First-principles data

When Ba2ZnO3 (space group Immm) is calculated with BEEF-vdW, the ΔH_f is -2.2 eV/atom.
We ran vdW-DF3-opt2 on Cd6SeTe5 (space group #146) and found that its ΔH_f is -0.4 eV/atom.
When HfO4W (space group #65) is calculated with HSE (remark: doubtful: it includes the strain energy of another functional's geometry), the ΔH_f is -2.5 eV/atom.
When Ga2Hf2VZn2Zr (space group #21) is calculated with optB88-vdW (remark: doubtful: it includes the strain energy of another functional's geometry), the ΔH_f is -0.2 eV/atom.
When P3Y2Zr (space group #139) is calculated with HSE, the ΔH_f is -1.7 eV/atom.
When CuFr2Li2Po4Zn (space group #21) is calculated with PET-MAD-S 1.6 (machine-learned potential), the ΔH_f is -0.7 eV/atom.
When As3SbSn4Sr2 (space group #8) is calculated with r²SCAN, the ΔH_f is -0.6 eV/atom.
When ordered W0.5Mo0.5 (space group #11) is calculated with PET-OMAD-S (machine-learned potential), the ΔH_f is 0.0 eV/atom.
When AlTaO4 (space group C2/m) is calculated with vdW-DF (remark: doubtful: it includes the strain energy of another functional's geometry), the ΔH_f is -3.1 eV/atom.
When IrMoRu5W (space group #38) is calculated with HSE (remark: doubtful: it includes the strain energy of another functional's geometry), the ΔH_f is -0.2 eV/atom.
When HfO2 (space group #31) is calculated with LDA (remark: doubtful: it includes the strain energy of another functional's geometry), the ΔH_f is -3.9 eV/atom. In experiments on HfO2 (phase not stated), the formation enthalpy is -1140 kJ/mol (298 K).
When pyrite-type P2Pt is calculated with rSCAN (remark: doubtful: it includes the strain energy of another functional's geometry), the ΔH_f is -0.8 eV/atom.
When Ir3Ta (space group #194) is calculated with HSE (remark: doubtful: it includes the strain energy of another functional's geometry), the ΔH_f is -0.8 eV/atom.
When Cu2GaInSe4 (space group #121) is calculated with WC (remark: doubtful: it includes the strain energy of another functional's geometry), the ΔH_f is -0.4 eV/atom.
We ran LDA on Mg3ZnS2Se2 (space group C2) and found that its ΔH_f is -1.2 eV/atom.
We ran LDA on GaPdSc (space group #63) and found that its ΔH_f is -0.8 eV/atom.